Task: estimate the DFT (r2SCAN) result for an O atom (bonded to 1 In and 3 Zn; to 1 In and 2 Zn without the defect; 3.68 Å from the defect) at interstitial H (charge +1; as a hydroxyl; nearest metals Zn at 2.6 Å, Zn at 2.6 Å, In at 2.8 Å, In at 2.9 Å and Ga at 3.2 Å) in a-InGaZnO4 at a low density of 5.24 g/cm³ (remark: not checked against measurements; a learned potential made the glass; without the cell's charged background, about 0.2 eV higher per unit of positive charge; with the core hole its sign may differ).
Answer: initial-state O 1s binding-energy shift (relative to its element's mean in the defect-free film) 0.20 eV and initial-state O 1s binding-energy shift (relative to the same atom without the defect) 1.28 eV